Calculations on SnIn2CaBr6 in No. 146 with r2SCAN+rVV10 yield an electron density of states mass of 1.3 m_e, an effective density of conduction states at 300 K of 3.8e+19 per cm³, a distance to the next conduction band of 0.51 eV, a hole mass of 1.5 m_e, a hole density of states mass of 1.4 m_e and an effective density of valence states at 300 K of 4.2e+19 per cm³.
With r2SCAN+U, we obtain for RbNi4(PO4)3 in Pnnm an electron density of states mass of 9.2 m_e, an effective density of conduction states at 300 K of 7e+20 per cm³, a distance to the next conduction band of its spin of 0.00 eV, a distance to the conduction bottom of the other spin of 0.21 eV, a hole mass of 2.6 m_e and a hole density of states mass of 3.3 m_e.